Calculated properties

* Si(001)-2×1 surface with a single subsurface C atom beneath the reactive site, otherwise clean, reaction PH2* → PH* + H* (decomposition of an adsorbed fragment; the group's H moves to a surface Si atom that is three or more bonds from its site, and its P atom bonds to a surface Si atom that is two bonds from its site) at the two atoms of one dimer (Si-PH2 and Si-H), 2.36 nm² cell: r2SCAN+rVV10 d(H-Si) of the new bond, product 1.49 Å, d(P-Si) of the new bond, product 2.33 Å
* amorphous SiO₂ surface with an OH density of 4.1 nm⁻², reaction C4H10O3P* + H2 → BuPO3H2 + H* at a full inhibitor layer of butylphosphonic acid (bound by BuPO3H2 + OH* → PC4H10O3* + H2O; 3.4 per nm²), 1.45 nm² cell: r2SCAN+rVV10 (remark: one patch of a glass that a learned potential made; the slab has a lower form) d(H–Si) of the new bond in the product 1.46 Å
* otherwise clean Si(001)-2×1, with one P atom in the nearest like top site that isn't bonded to the site, reaction SiH2* → SiH* + H* (decomposition of an adsorbed fragment; the group's H moves to a surface Si atom that is two bonds from its site) bridging the two atoms of one dimer (Si and Si), 2.36 nm² cell: r2SCAN+rVV10 d(H-Si) of the new bond, product 1.49 Å
* otherwise clean Si0.5Ge0.5(001)-2×1, strained to the lattice of Si (−2.0%), reaction BH* → B* + H* (decomposition of an adsorbed fragment; the group's H moves to a surface Si atom that is two bonds from its site) bridging the two atoms of one dimer (Si and Si), 2.36 nm² cell: r2SCAN+rVV10 (remark: one random arrangement of the alloy) d(H-Si) of the new bond, product 1.49 Å
* otherwise clean Si(001)-2×1, strained by +3.0% in its plane, reaction GeH3* → GeH2* + H* (decomposition of an adsorbed fragment; the group's H moves to a surface Si atom that is two bonds from its site, and its Ge atom bonds to a surface Si atom that is bonded to its site) at the two atoms of one dimer (Si-GeH3 and Si-H), 2.51 nm² cell: r2SCAN+rVV10 (remark: a bare dimer is flat rather than buckled in some state; on this stretched face a flat dimer may be lower; the path was followed in a higher electronic state) d(H-Si) of the new bond, product 1.49 Å, d(Ge-Si) of the new bond, product 2.38 Å